When Vac_{Ga} in ordered Ga0.5Al0.5P (space group P-4m2) is calculated with hybrid DFT (HSE06) (remark: further charges may be stable), the ε(+3/+1) − E_v is 0.58 eV, the E_c − ε(+3/+1) is 1.71 eV, the ε(+1/-2) − E_v is 1.18 eV, the E_c − ε(+1/-2) is 1.11 eV, the ε(-2/-3) − E_v is 1.63 eV and the E_c − ε(-2/-3) is 0.66 eV.

We ran r2SCAN with HSE06 band edges on V on Sc's site in Sc2W3O12 (space group Pbcn) (in the growth that favours it most) and found that its midgap formation energy is 0.45 eV.

When Sb_{Sn} in BaO3Sn2 (space group C2/c) (growth conditions giving the lowest defect formation energy) is calculated with r2SCAN with HSE06 band edges (remark: further charges may be stable), the midgap formation energy is 0.65 eV.

We ran r2SCAN+rVV10 with HSE06 band edges on F_{Se} in SeSi2 (space group Cmcm) and found that its ε(0/-1) − E_v is 0.44 eV and its E_c − ε(0/-1) is 0.06 eV.

We ran r2SCAN with HSE06 band edges on Mn_{Ge} in ordered Ge0.5Si0.5S2 (space group I-4) and found that its number of singly occupied orbitals in the +1 charge state is 2, its number of singly occupied orbitals in the 0 charge state is 3, its number of singly occupied orbitals in the -1 charge state is 4 and its number of singly occupied orbitals in the -2 charge state is 5.

When Vac_{Se} in PRuSe (space group P21/c) (growth conditions giving the lowest defect formation energy) is calculated with r2SCAN with HSE06 band edges, the formation energy E_f of the defect with charge +4 for a Fermi level at the top of the valence band is 2.73 eV, the formation energy E_f of the defect with charge +3 for a Fermi level at the top of the valence band is 2.31 eV, the formation energy E_f of the defect with charge +2 for a Fermi level at the top of the valence band is 2.05 eV, the formation energy E_f of the defect with charge +1 for a Fermi level at the top of the valence band is 2.37 eV, the formation energy E_f of the defect with charge 0 for a Fermi level at the top of the valence band is 2.83 eV and the formation energy E_f of the defect with charge -1 for a Fermi level at the top of the valence band is 3.69 eV.

We ran DFT (r2SCAN) on the Au2Ga2ScZr (10-10) surface (space group P-6m2) (outermost layer 2 Au, subsurface ScZr) and found that its vacuum work function is 4.86 eV.

We ran r2SCAN with HSE06 band edges on Ge on P's site in Ag3P11 (space group Cm) (site 4b at 0.33 0.28 0.27) and found that its ε(0/-1) − E_v is 0.04 eV and its E_c − ε(0/-1) is 1.40 eV.

When the C3Hf2Nb (10-11) surface (space group P-3m1) (outermost layer Hf, subsurface C and Hf) is calculated with DFT (r2SCAN), the vacuum work function is 3.13 eV.

We ran DFT (r2SCAN) on neutral Vac_{Pr} in Ge3Li2Pr2 (space group Cmcm) (4c site (0, 0.34, 0.25), under Pr-rich conditions) and found that its formation energy E_f is 3.31 eV.

We ran hybrid DFT (HSE06) on the BaO3Zr (001) surface (space group Imma) (outermost layer a half-occupied layer of O, subsurface BaZrO, from the bulk band edges) and found that its conduction band minimum below the vacuum level is 2.28 eV.

When the MnPt4Zn3 (114) surface (space group I4/mmm) (outermost layer MnPt4Zn3, subsurface MnPt4Zn3) is calculated with DFT (r2SCAN), the surface energy σ is 1.53 J m⁻².